First-principles data

Compound & Symmetry & Functional & ΔHf [eV atom⁻¹] \\
\hline
Pt₁₂CoFe₆ & R-3, #148 & r2SCAN & -0.26 \\
AgScGe₂ & P4/mmm, #123 & r2SCAN & -0.31 \\
AuNiF₅ & C2/c, #15 & r2SCAN+U & -1.58 \\
Ti₂Sr₂O₅ & Cmmm, #65 & r2SCAN+U & -3.16 \\
FeNi4Pt3 & Immm & r2SCAN & -0.18 \\
BaNi2Al3 & Cmcm & r2SCAN & -0.50 \\
In₃Ir₂NiY₃ & P-62m, #189 & r2SCAN & -0.74 \\
CaNi9Sn2 & P4/mbm & r2SCAN & -0.13 \\
UKCs₂Te₄ & P2/m, #10 & r2SCAN+rVV10 & -1.13 \\
Cu₂PtSr₂ & Immm, #71 & r2SCAN & -0.37 \\
Sc2Mg2Ag & I4/mmm & r2SCAN & -0.12 \\
BiGaCa₂P & P2₁/m, #11 & r2SCAN+rVV10 & -0.86 \\
Ra2MgUO6 & Fm-3m & r2SCAN & -3.24 \\
Pt₂Pd₅Ni & I4/mmm, #139 & r2SCAN & -0.02 \\
Np₂LiI₈ & P-1, #2 & r2SCAN+rVV10 & -1.22 \\
Bi₂ScNaRb₂ & Ibam, #72 & r2SCAN+rVV10 & -0.70 \\